crystal	space group	system	method	remark	result
C6H4FNO2	P-1	at 1.5 GPa	r²SCAN+D3(BJ)-ATM	-	orientationally averaged effective hole mass (harmonic average) 3.655 m₀
BaSrLaBiO6	Cm	-	PBEsol	doubtful	orientationally averaged effective hole mass (harmonic average) 1.615 m₀
ilmenite-type MgGeO3	R-3	-0.5% uniaxial strain along [0001]	r²SCAN+rVV10	-	orientationally averaged effective hole mass (harmonic average) 2.001 m₀
chalcopyrite MgGeP2	-	+3% biaxial strain in the (001) plane, other dimensions held	SCAN	-	orientationally averaged effective hole mass (harmonic average) 0.281 m₀; E(ε) − E(0) 19.17 meV/atom; average in-plane normal stress (+ tensile, − compressive) 4.402 GPa
Sr5N2Se2	C2/m	+1.5% biaxial strain in the (001) plane	r2SCAN	-	orientationally averaged effective hole mass (harmonic average) 1.662 m₀; E(ε) − E(0) 3.625 meV/atom; average in-plane normal stress (+ tensile, − compressive) 1.492 GPa
monoclinic MgWO4	-	-1.5% uniaxial strain along [010]	SCAN	doubtful	orientationally averaged effective hole mass (harmonic average) 3.997 m₀
CSe2	P42/mnm	at 0.5 GPa	r2SCAN	doubtful	orientationally averaged effective hole mass (harmonic average) 0.837 m₀
RbBrCl2	R-3m	+1% biaxial strain in the (0001) plane	r2SCAN	doubtful	orientationally averaged effective hole mass (harmonic average) 2.058 m₀
COTe	R3m	+2% uniaxial strain along [11-20]	TASK	doubtful	orientationally averaged effective hole mass (harmonic average) 2.172 m₀
CuAgSbO3	Pc	at 2.5 GPa	PBEsol	-	orientationally averaged effective hole mass (harmonic average) 3.232 m₀
KTlGe2H6	Pm	-	LDA	-	orientationally averaged effective hole mass (harmonic average) 0.534 m₀
KGaGeO4	I-4	-	PBEsol	doubtful	orientationally averaged effective hole mass (harmonic average) 3.411 m₀